First-principles data

Q: What does MGGAC give for TaGa₂SbO₈ (Cmmm)?
A: The theoretical widest DOS gap near the Fermi level E_F is 2.567 eV and the theoretical electronic gap between occupied and empty levels is 2.567 eV.

Q: What does HSE06 give for a neutral Mg monovacancy in MgCaSrPSb (Cmc2₁) (30-atom host supercell)?
A: The theoretical widest DOS gap near the Fermi level E_F is 1.507 eV and the theoretical electronic gap between occupied and empty levels is 0.000 eV.